formula & symmetry & system & theory & remark & result \\
\hline
amorphous InGaZnO$_4$ quenched at 270 K/ps & - & O atom (bonded to 2 In, 1 Ga and 1 Zn; 3.34 Å from the defect) at an O vacancy (charge +2; the missing O was bonded to 1 In, 2 Ga and 1 Zn; nearest metals Ga at 2.1 Å, In at 2.2 Å, Ga at 2.3 Å, Zn at 2.4 Å and Ga at 3.6 Å) & DFT (r2SCAN) & not checked against measurements; a learned potential made the glass; without the cell's charged background, about 0.2 eV higher per unit of positive charge; with the core hole its sign may differ & O 1s binding energy shift without final-state effects, relative to the O average in the defect-free film 1.01 eV; O 1s BE shift (initial state only, same atom, defective minus pristine) 0.29 eV \\
bare W(110) surface & - & reaction [CH3O3S]* + Hf(NMe2)4 → NMe2* + [CH3O3S]Hf(NMe2)3* (Hf(NMe2)4 = tetrakis(dimethylamido)hafnium) at a full inhibitor layer of methanesulfonic acid (bound by MeSO3H → CH3SO3* + ½ H2; 6.1 per nm²), less one molecule per cell,, 1.48 nm² cell, gas at 10 Pa & transition-state theory on r²SCAN+rVV10 & not checked against measurements; a lower path may exist; an unconfirmed saddle; its electronic state is in doubt; the product can fall back, so it assumes a further step that takes 1 s; with estimated vibrations & base-10 logarithm of the per-site net rate in s⁻¹ at 150 °C, assuming no competing reactions -25.5; base-10 logarithm of the per-site net rate in s⁻¹ at 250 °C, assuming no competing reactions -24.4; base-10 logarithm of the per-site net rate in s⁻¹ at 350 °C, assuming no competing reactions -23.7 \\
polar orthorhombic (Pca21) ZrO$_2$ with Sm on 12.5% of the cation sites and compensating vacancies on 3.12% of the O sites & - & stress-free, one quasi-random Zr28Sm4O62 cell, single domain, axis 1 the long one and 3 along the polarization as counted from fluorite & r²SCAN+rVV10 & not checked against measurements; a more distorted form of the stress-free polar phase is lower & elastic modulus C44 68 GPa; elastic modulus C55 64 GPa; elastic modulus C66 95 GPa \\
surface reaction Al(N(CH$_3$)$_2$)(Cp)(ads) → Al(Cp)(ads) + N(CH$_3$)$_2$(ads) on CoAl(110) with Al/Co termination & - & - & harmonic transition-state theory on RPBE//rev-vdW-DF2 & - & log10(k$_f$/s⁻¹) at 200 °C 3.1; log10(k$_f$/s⁻¹) at 300 °C 4.9; log10(k$_f$/s⁻¹) at 400 °C 6.2; lg(k$_{rev}$/s⁻¹) at 300 °C, site-normalised, unit coverages 4.8 \\
CH$_4$(a) → CH$_3$(a) + H(a) on the Si-terminated (112) face of the tetragonal polymorph of WSi$_2$ & - & - & harmonic transition-state theory on r²SCAN+rVV10//rev-vdW-DF2 & the same calculation in rev-vdW-DF2 missed its lab check on barriers & log10(k$_f$/s⁻¹) at 200 °C -3.4; log10(k$_f$/s⁻¹) at 300 °C -1.1; log10(k$_f$/s⁻¹) at 400 °C 0.6; lg(k$_{rev}$/s⁻¹) at 300 °C, site-normalised, unit coverages -8.1; log10 of the reactive sticking coefficient at 300 °C -12.3 \\
HfO2/SiO2 on Si(001) (model 2) & - & O atom (bonded to 2 Si at 1.64 to 1.65 Å with an angle of 149°; 1.7 Å from the defect's centre; at the Si/SiO2 interface at the channel's upper face) at a Si dangling bond (backed by two Si and one O) (charge 0; spin moment 1 μB; 0.6 Å into the Si from the Si/SiO2 interface at the channel's upper face) in a stack & HSE06 ΔSCF & atoms' shifts narrowly missed their lab check; one small model of the interface; the mean of any spin-split line & change in the same atom's O 1s binding energy on introducing the defect -0.09 eV \\
oxygen vacancy in amorphous mixed Ga–Zn oxide, metal ratio Ga:Zn = 2:1 & - & 168-atom sample no. 7 & HSE06 + transition-state theory with r²SCAN prefactors & a learned potential made the glass; not checked against measurements; corrected for the glass's own relaxation & log D (base 10, D in cm²/s) for the +2 charge state at 100 °C -25.0; log D (base 10, D in cm²/s) for the +2 charge state at 200 °C -20.0; log D (base 10, D in cm²/s) for the +2 charge state at 300 °C -16.7; log D (base 10, D in cm²/s) for the +2 charge state at 400 °C -14.5 \\
gaseous Hf(NMe2)3(OCH2CF3) & - & - & PBE0-D3(BJ) & - & d(Hf-N), centre to ligand 2.020 angstrom; d(Hf-O), centre to ligand 1.960 angstrom; partial charge on the central Hf from IAO population analysis 1.41 e; net atomic charge of the central hafnium atom by Bader partitioning 2.50 e \\
Al$_2$BaGe$_2$ & I4/mmm, #139 & r2SCAN structure & r²SCAN + spin-orbit coupling + Boltzmann transport with a constant relaxation time & the same calculation in r2SCAN missed its lab check on Hall coefficients for a constant mean free path & ordinary Hall coefficient R$_0$ at 295 K in a weak field parallel to a (negative for electron-like carriers) 3.42 ×10⁻¹⁰ m³/C; R$_H$ (ordinary, B → 0, B ∥ c, T = 295 K, negative if electron-like) 0.061 ×10⁻¹⁰ m³/C; ordinary ⟨R$_H$⟩ (295 K, B → 0, orientation average) 2.30 ×10⁻¹⁰ m³/C \\
2H-AlN & - & Zr-for-Al substitution (Zr$_{\mathrm{Al}}$) & hybrid DFT (HSE06) & this method missed its lab check on levels & free-to-bound emission linewidth at 300 K (hole capture in charge state 0) 0.62 eV \\
breaking of the Si-N bond by H$_2$F$_3$⁻(aq) in SiN_x modeled as the cluster Si(NHSiH$_3$)$_2$F-NHSiH$_3$ & - & 3 further explicit waters, etchant at 1 mol/L, associative path & ωB97M-V/SMD//B3LYP-D4 & this method missed its lab check & electronic energy of the third transition state (Si–N bond breaking) with respect to the separated reactants -66.2 kJ mol⁻¹; electronic energy of the post-reaction complex with respect to the separated reactants -135.2 kJ mol⁻¹ \\
the aqueous cleavage of the Si-Ge bond of SiH-Ge at a corner of a ten-atom cage cut from silicon and capped with H, as on a (111) face, with Si elsewhere (a cluster model of SiGe) by OH⁻ & - & 3 further explicit waters, etchant at 1 mol/L, direct path with no adduct & r²SCAN-D4/SMD//B3LYP-D4 & this method missed its lab check & reactant-complex free energy at 25 °C, referenced to the free reactants 30.2 kJ mol⁻¹; free energy of activation for the first step (Si–O bond formation with Si–Ge bond scission and H transfer) measured from the separated reactants at 25 °C 49.7 kJ mol⁻¹; G(intermediate) − G(separated reactants) at 25 °C (bond broken, new group on the center) 13.2 kJ mol⁻¹; ΔG(separated reactants → TS2) at 25 °C (H transfer) 30.2 kJ mol⁻¹; relative free energy of the product complex (PC) at 25 °C, with the sum of the isolated reactants set to zero -31.2 kJ mol⁻¹ \\
rutile O$_2$Sn & P4$_2$/mnm, #136 & F-for-O substitution (F$_{\mathrm{O}}$), charge +1, no free-carrier scattering, 1e20 defects/cm³ & HSE06 (partly with r²SCAN force constants) + T-matrix and Boltzmann transport & the same calculation in r2SCAN missed its lab check on dopants that give free carriers; the defect's scattering is probably a little low & κ$_L$ (⊥ c, 300 K) 37.6 W/mK; phonon thermal conductivity parallel to the c-axis at T = 300 K 55.3 W/mK \\
gaseous CF3CHFCHF2⁻ & - & doublet, much stretched, anion of: 1,1,1,2,3,3-hexafluoropropane & ωB97X-D3(BJ) & - & minimum C-F distance 1.351 angstrom; minimum C-H distance 1.078 angstrom; shortest C-C distance 1.464 Å \\
PdSi & Pnma, #62 & 0.2 at.% excess Si & r²SCAN + transition-state theory with r²SCAN vibrations & this method missed its lab check on diffusion in compounds; a lower path may exist & local Arrhenius slope at 300 °C, as an activation energy, of the net-transport (not tracer) diffusivity of Si in the a direction 2.55 eV; lg D of Si parallel to a at 100 °C, mass-transport diffusivity rather than tracer diffusivity, D in cm² s⁻¹ -33.3; lg D of Si parallel to a at 300 °C, mass-transport diffusivity rather than tracer diffusivity, D in cm² s⁻¹ -22.4; lg D of Si parallel to a at 400 °C, mass-transport diffusivity rather than tracer diffusivity, D in cm² s⁻¹ -19.0; Arrhenius prefactor of the a-axis net-transport (non-tracer) diffusivity of Si 1 cm²/s; activation volume for net-transport (non-tracer) diffusion of Si along the a axis 1.02 atomic volumes \\
amorphous HfO$_2$ film with TiN(001) top and bottom electrodes and 5.2 × 10¹⁴ cm⁻² of extra oxygen & - & N atom (bonded to 6 Ti at 2.08 to 2.33 Å; 3.0 Å from the defect's centre; 2.1 Å into the electrode from the electrode's outer plane) at O on N's site (4.3 Å into the electrode from the electrode's outer plane) in a stack & LAK ΔSCF on r²SCAN geometries & atoms' shifts narrowly missed their lab check; one small model of the interface; the stack has a lower, rebuilt form & N 1s XPS peak position in binding energy (E$_F$ = 0, calibrated to one measured peak) 396.94 eV; N 1s core-level shift relative to the mean binding energy inside the defect-free electrode -0.30 eV \\